Computed values

formula  method  closest B(ads)–Ru(surf) contact [Å]  closest N(ads)–Ru(surf) contact [Å]  r(B–N) within the adsorbate [Å]
BNB/Ru(0001)  rev-vdW-DF2  2.11  2.18  1.40